First-principles data

Crystal	Case	Functional	Remark	Initial-state shift in C 1s core-electron binding energy (ΔCEBE) from its perfect-crystal value, for a single atom 2.2 Å from the defect center [eV]	Initial-state C 1s core-level binding-energy shift relative to the perfect crystal, averaged over 2 atoms 2.4 Å from the defect center [eV]	Initial-state Si 2p core-level binding-energy shift relative to the perfect crystal, averaged over 2 atoms 2.6 Å from the defect center [eV]	Initial-state shift in Si 2p core-electron binding energy (ΔCEBE) from its perfect-crystal value, for a single atom 3.0 Å from the defect center [eV]	C 1s BE(defective) − BE(pristine), initial state only, 2-atom mean for the lower-valued of 2 kinds of site at 3.2 Å from the defect centre [eV]	Carbon 1s initial-state chemical shift in binding energy, referenced to the perfect lattice and averaged over the 2 atoms in the higher-valued of 2 distinct sets lying 3.2 Å from the centre of the defect [eV]
4H-silicon carbide	Si-site Be paired with C-site F, 4H polytype, charge +1, on the C site with 4 Si at 1.89 Å and the Si site with 4 C at 1.89 to 1.90 Å	r²SCAN	such values missed their lab check	-0.50	-0.47	1.52	1.44	0.58	0.70